CdMg2O3 (C2/m, No. 12), ε_biax = +1.5% in the (100) plane, all other strains zero | LDA | reciprocal of the direction-averaged inverse hole effective mass 1.786 mₑ | strain energy 5.510 meV per atom | average in-plane stress (tensile positive) 5.425 GPa
TiPbS3 (Amm2, No. 38) | PBE | reciprocal of the direction-averaged inverse hole effective mass 0.730 mₑ
Sc2GaAlN4 (Imm2), +0.5% uniaxial strain along [010] | PBEsol | reciprocal of the direction-averaged inverse hole effective mass 0.332 mₑ | strain energy 0.210 meV per atom | uniaxial stress σ (positive in tension) 1.436 GPa
Zn5S3Se2 (R3m) | optB88-vdW | reciprocal of the direction-averaged inverse hole effective mass 0.344 mₑ
CdSn2CaO4 (Pm, No. 6), P = 3 GPa | LDA (remark: doubtful) | reciprocal of the direction-averaged inverse hole effective mass 2.544 mₑ
TaVO5 (Pm) | LDA | reciprocal of the direction-averaged inverse hole effective mass 1.784 mₑ
KCsO (F-43m, No. 216) | LDA | reciprocal of the direction-averaged inverse hole effective mass 2.010 mₑ | elastic constant C11 73.61 GPa | elastic constant C12 14.13 GPa | elastic constant C44 -0.75 GPa
SnGe2C3 (Cm, No. 8) | GLLB-SC | reciprocal of the direction-averaged inverse hole effective mass 0.336 mₑ
In2O3 (C2/m, No. 12), (100) in-plane biaxial strain of -2% | r²SCAN (remark: doubtful) | reciprocal of the direction-averaged inverse hole effective mass 3.087 mₑ
CsAlH4 (Cmc21) | PBE (remark: doubtful) | reciprocal of the direction-averaged inverse hole effective mass 0.921 mₑ
GaInAg2O4 (P-6m2, No. 187) | LDA+U (remark: doubtful: the gap is so narrow that the bands may be inverted) | reciprocal of the direction-averaged inverse hole effective mass 1.508 mₑ
NbCl5 (I4/m) | optB88-vdW (remark: doubtful) | reciprocal of the direction-averaged inverse hole effective mass 3.034 mₑ
ordered Sn0.2Si0.8C (I-4m2, No. 119), (100) in-plane biaxial strain of +3% | PBEsol (remark: doubtful) | reciprocal of the direction-averaged inverse hole effective mass 0.520 mₑ
Hf2SnBaO6 (Pmm2, No. 25), ε_biax = +1.6% in the (001) plane, all other strains zero | r²SCAN (remark: doubtful) | reciprocal of the direction-averaged inverse hole effective mass 2.216 mₑ
Zr3GeO8 (C2/m, No. 12), at the lattice parameters of Sn3GeO8 | PBEsol | reciprocal of the direction-averaged inverse hole effective mass 2.116 mₑ
WCu2S4, ultrathin sheet, +2% in-plane uniaxial strain perpendicular to the shortest lattice vector | PW91+U | reciprocal of the direction-averaged inverse hole effective mass 0.600 mₑ | strain energy 2.379 meV per atom | in-plane uniaxial stress (+ tensile, − compressive) 0.905 N/m
TaYO4 (P21/c, No. 14) | PBEsol (remark: doubtful) | reciprocal of the direction-averaged inverse hole effective mass 2.148 mₑ
GaB3N2P2 (P-6m2, No. 187) | rev-vdW-DF2 | reciprocal of the direction-averaged inverse hole effective mass 0.207 mₑ
HgZn5S3Te3 (P3m1, No. 156) | r²SCAN | reciprocal of the direction-averaged inverse hole effective mass 0.276 mₑ
PbSiN2 (P3m1), +1% biaxial strain in the (0001) plane, other dimensions held | r²SCAN+rVV10 | reciprocal of the direction-averaged inverse hole effective mass 0.482 mₑ | strain energy 3.355 meV per atom | average in-plane stress (tensile positive) 3.461 GPa
In2AlN3 (P-3m1), at 8 GPa | LDA (remark: doubtful) | reciprocal of the direction-averaged inverse hole effective mass 0.648 mₑ
ordered Hf0.5Ti0.5S2 (Pc, No. 7) | SCAN | reciprocal of the direction-averaged inverse hole effective mass 0.452 mₑ
Ca6Sb3Br2Cl (P31m, No. 157) | LAK (remark: doubtful) | reciprocal of the direction-averaged inverse hole effective mass 0.854 mₑ
GaB4P5 (Cm, No. 8), (001) in-plane biaxial strain of +2.4% | LAK | reciprocal of the direction-averaged inverse hole effective mass 0.326 mₑ
NbKS3 (R3m, No. 160) | PBE | reciprocal of the direction-averaged inverse hole effective mass 0.683 mₑ | elastic constant C11 77.85 GPa | elastic constant C12 33.80 GPa | elastic constant C13 24.10 GPa | elastic constant C33 61.84 GPa
Pb3ZrSn2O9 (Amm2) | PBE | reciprocal of the direction-averaged inverse hole effective mass 1.130 mₑ
MoCaPb2O6 (Fm-3m, No. 225) | PBE (remark: doubtful) | reciprocal of the direction-averaged inverse hole effective mass 2.011 mₑ
rocksalt AgBr | PBE | reciprocal of the direction-averaged inverse hole effective mass 0.581 mₑ; vs measured: hole mass = 0.79 m_e (single crystal, polaron mass; one of two values from band anisotropy, cyclotron resonance)
TiGe2O6 (C2, No. 5) | PBE (remark: doubtful) | reciprocal of the direction-averaged inverse hole effective mass 4.746 mₑ
SnTi2MnO6 (R3, No. 146), (0001) in-plane biaxial strain of +1% | PBEsol | reciprocal of the direction-averaged inverse hole effective mass 2.629 mₑ | maximum local spin moment 4.334 Bohr magnetons | strain energy 1.972 meV per atom | average in-plane stress (tensile positive) 2.927 GPa
GaSe, ultrathin sheet | r²SCAN+rVV10 | reciprocal of the direction-averaged inverse hole effective mass 2.886 mₑ
ZrSc2PbO6 (I-42m, No. 121) | PBE | reciprocal of the direction-averaged inverse hole effective mass 1.380 mₑ